DFT results

Formula & Space group & Method & Result & lab value \\
\hline
SrHgCl$_3$ & R3c & PBEsol & ρ 4.340 g/cc; mean nearest-neighbour distance 2.865 angstrom; unit-cell edge length a 7.175 angstrom; cell length c 20.32 angstrom; average of the 4 shortest interatomic distances from the Cl site 2.911 angstrom & - \\
In8Se5S3 & P3m1 & r2SCAN+D3(BJ) & ρ 5.144 g/cc; mean nearest-neighbour distance 2.598 angstrom; unit-cell edge length a 3.966 angstrom; cell length c 33.40 angstrom; average of the 4 shortest interatomic distances from the In site 2.645 angstrom & - \\
Au & - & PBE & ρ 18.22 g/cc; mean nearest-neighbour distance 2.939 angstrom; unit-cell edge length a 4.156 angstrom; average of the 12 shortest interatomic distances from the Au site 2.939 angstrom & density 19.3 g/cm³ (pure), a = 4.07 Å (face-centered cubic, 293 K, printed as angstrom, possibly old kX scale) \\
In$_2$S$_3$ & Cc & PBEsol & ρ 4.260 g/cc; mean nearest-neighbour distance 2.457 angstrom; unit-cell edge length a 11.96 angstrom; b lattice parameter 6.932 angstrom; cell length c 7.345 angstrom; β angle of the conventional unit cell 123.5 deg & In2S3 (β, I41/amd): density 4.63 g/cm³ (300 K) \\